Simulation summary

When HfTiNi3W intermetallic (#160) is calculated with WC (remark: doubtful: it includes the strain energy of another functional's geometry), the excess enthalpy over a mechanical mixture of F-43m HfTiNi4 and F-43m HfTiW4 is 103.3 meV per atom.